Computed values

Within r2SCAN+rVV10, the reaction Si-O + H2 → Si-H + H-O of one molecule with one Si-O bond in amorphous Al2SiO5 (at one 1.64 Å bond picked as typical, with the attacked Si bonded to 4 O, and the leaving O to 1 Si and 2 Al at angles of 128° and 132° to the bond) (remark: this method missed its lab check on reaction energies; a learned potential made the glass; other bonds change too; the search is unsure in glasses with a metal) is found to have a free energy change of the reaction at 25 °C with every gaseous species at 1 bar of 2.05 eV, a free energy change of the reaction at 400 °C with every gaseous species at 1 bar of 2.54 eV and a free energy change of the reaction at 900 °C with every gaseous species at 1 bar of 3.20 eV.
Within r2SCAN+rVV10, the reaction Zn-O + H2S → Zn-SH + H-O of one molecule with one Zn-O bond in glassy InGaZnO₄ (at one 2 Å bond picked for a low transition state, with the attacked Zn bonded to 4 O, and the leaving O to 1 Ga, 2 Zn and 1 In at angles of 111°, 120° and 122° to the bond) (remark: this method missed its lab check on reaction energies; a learned potential made the glass; other bonds change too; the search is unsure in glasses with a metal; the molecule falls apart with next to no barrier) is found to have a free energy change of the reaction at 25 °C with every gaseous species at 1 bar of 0.92 eV, a free energy change of the reaction at 400 °C with every gaseous species at 1 bar of 1.61 eV and a free energy change of the reaction at 900 °C with every gaseous species at 1 bar of 2.49 eV.
Within r2SCAN+rVV10, the reaction Si-O + HCl → Si-Cl + H-O of one molecule with one Si-O bond in glassy Zn₂SiO₄ (at one 1.65 Å bond of the attacked SiO4 unit, selected for low transition-state energy, the leaving O bound to 1 Si and 3 Zn at 89°, 121° and 123° from the bond) (remark: this method missed its lab check on reaction energies; a learned potential made the glass; other bonds change too; the search is unsure in glasses with a metal; the molecule splits at another bond first; the attacked bond doesn't fully break) is found to have a free energy change of the reaction at 25 °C with every gaseous species at 1 bar of 1.29 eV, a free energy change of the reaction at 400 °C with every gaseous species at 1 bar of 1.89 eV and a free energy change of the reaction at 900 °C with every gaseous species at 1 bar of 2.68 eV.
The reaction P-O + CH3OH → P-OCH3 + H-O of one molecule with one P-O bond in BPSG with an atomic ratio B:P:Si = 3:2:14 (modeled as Si₂₈B₆P₄O₇₅) (one typical scissile bond of 1.57 Å, first coordination shell of the attacked P: 4 O, of the leaving O: 1 P and 1 Si subtending 123°) was studied in r2SCAN+rVV10 (remark: this method missed its lab check on reaction energies; the glass is a bond-switching model), where its free energy change of the reaction at 25 °C with every gaseous species at 1 bar equals 0.56 eV, its free energy change of the reaction at 400 °C with every gaseous species at 1 bar equals 1.26 eV and its free energy change of the reaction at 900 °C with every gaseous species at 1 bar equals 2.14 eV.